Simulation summary

[DFT (PBEsol)] MgCd2ZnTeSe3 (space group P1) (remark: doubtful): average electronic part of the relative permittivity = 7.140, directionally averaged long-wavelength refractive index = 2.672
[DFT (PBEsol)] Rb2PdC2 (space group P-3m1): average electronic part of the relative permittivity = 5.334, directionally averaged long-wavelength refractive index = 2.310
[DFT (PBEsol)] NaLi5Cl4Br2 (space group C2/m): average electronic part of the relative permittivity = 3.118, directionally averaged long-wavelength refractive index = 1.766
[DFT (PBE)] Ca2SiCO6 (space group R32): average electronic part of the relative permittivity = 2.852, directionally averaged long-wavelength refractive index = 1.689, double refraction (ne − no) = -0.133
[PBE+D3(BJ)] AuCuO4F2 (space group C2) (remark: doubtful): average electronic part of the relative permittivity = 7.962, directionally averaged long-wavelength refractive index = 2.822
[DFT (PBE)] SrCaSn2O6 (space group I-42m): average electronic part of the relative permittivity = 4.452
[DFT (PBEsol)] Sc2Ti2O7 (space group C2/m): average electronic part of the relative permittivity = 4.673, directionally averaged long-wavelength refractive index = 2.162
[PBE+D3(BJ)] Sn2GeS3Se3 (space group P31m) (remark: doubtful): average electronic part of the relative permittivity = 10.96, directionally averaged long-wavelength refractive index = 3.310
[DFT (PBEsol)] BaPbTi2O6 (space group R3m): average electronic part of the relative permittivity = 6.889, directionally averaged long-wavelength refractive index = 2.625, double refraction (ne − no) = -0.127
[DFT (PBE)] Y2ScAlO6 (space group R-3): average electronic part of the relative permittivity = 4.445, directionally averaged long-wavelength refractive index = 2.108, double refraction (ne − no) = -0.132
[DFT (PBEsol)] MgGeNP (space group P3m1): average electronic part of the relative permittivity = 8.059, directionally averaged long-wavelength refractive index = 2.839
[DFT (PBE)] InGaSc2O6 (space group Cm): average electronic part of the relative permittivity = 4.579, directionally averaged long-wavelength refractive index = 2.140
[DFT (PBE)] LiBiO3 (space group R-3) (remark: doubtful): average electronic part of the relative permittivity = 5.067, directionally averaged long-wavelength refractive index = 2.251
[DFT (PBEsol)] KLiTaNbO6 (space group C2): average electronic part of the relative permittivity = 3.901, directionally averaged long-wavelength refractive index = 1.975